Simulation summary

Q: What does DFT (PBE) give for a substitutional tin impurity at the antimony site in AuSb2 (Pa-3) (with 6.25% tin)?
A: The DOS within ~0.4 eV of EF is 0.438 states/eV per atom.

Q: What does DFT (PBE) give for a substitutional sulfur impurity at the nitrogen site (next to 3 Mo and 3 Nb) in NbMo3C2N2 (P3m1) (+1.2% biaxial strain in the (0001) plane, 1/8 doping)?
A: The DOS within ~0.4 eV of EF is 0.307 states/eV per atom.

Task: estimate the DFT (PBEsol) result for Al4Hf2C5 (R-3m).
Answer: DOS within ~0.4 eV of EF 0.148 states/eV per atom

Task: estimate the r2SCAN meta-GGA result for a neutral tellurium vacancy in Cd3SeTe2 (C2) (cell size N_atoms = 24) (remark: doubtful: the average over energy may be far from the value at the Fermi level itself, and can even change the other way).
Answer: DOS within ~0.4 eV of EF 0.008 states/eV per atom

Q: What does DFT (PBEsol) give for TaNb3C2N2 (I4/mmm)?
A: The DOS within ~0.4 eV of EF is 0.404 states/eV per atom and the excess enthalpy over a mechanical mixture of P4/mmm Nb2CN and P4/mmm Ta2CN is 1.177 meV atom⁻¹.

Task: estimate the DFT (PBEsol) result for Bi substituting for Ge in A15 Nb3Ge (Pm-3n) (12.5% Bi) (remark: doubtful).
Answer: DOS within ~0.4 eV of EF 0.958 states/eV per atom

Q: What does DFT (PBE) give for P substituting for C (site 2 of 2) in TaNbC (Cm) (11.1% P)?
A: The DOS within ~0.4 eV of EF is 0.413 states/eV per atom.

Q: What does r2SCAN meta-GGA give for a substitutional aluminum impurity at the germanium site in LaAuGe (P63mc) (with 12.5% aluminum)?
A: The DOS within ~0.4 eV of EF is 0.281 states/eV per atom.